1. largely disordered CaZn/a-HfO2 stack, with 7 interfacial O atoms per nm²: r2SCAN with HSE06 band edges (remark: a learned potential made the glass; doubtful) p-type Schottky barrier height 4.492 eV
2. Ga3Ni on amorphous HfSiO4: r2SCAN (remark: a learned potential made the glass; this method failed a lab check: effective work function on HfO₂) Φm,eff 4.154 eV
3. CdS(0001)–ZrZn interface: r2SCAN with HSE06 band edges (remark: this method failed its lab check) n-type Schottky barrier height -0.21 eV, p-type Schottky barrier height 2.38 eV
4. HgCdTe2(001) [P-4m2] [zincblende (100)]/GeTe(100) [Fm-3m] stack: r2SCAN+rVV10 with HSE06 band edges valence band offset (film relative to the substrate) -0.72 eV, conduction band offset (film relative to the substrate) -0.57 eV
5. ZnO(10-10)–Zr2Ga interface: r2SCAN with HSE06 band edges (remark: this method failed its lab check) n-type Schottky barrier height -0.12 eV, p-type Schottky barrier height 2.62 eV
6. Zr3Rh/a-ZrO2 stack: r2SCAN with HSE06 band edges (remark: a learned potential made the glass; doubtful) p-type Schottky barrier height 4.149 eV
7. a-Ta2O5/ML MoSe2 interface: r2SCAN (remark: a learned potential made the glass; this method failed its lab check) insulator density 6.855 g/cm3, ion-clamped dielectric constant of the insulator 3.909
8. Pt2Si(101) (ThH2 type)/Cu(001) interface: r2SCAN+rVV10 interfacial cleavage energy 2.92 J/m^2, adhesion work (no more than twice the surface energy of the metal) 2.92 J/m^2, contact angle θ 64 degrees, interfacial distance 1.96 Å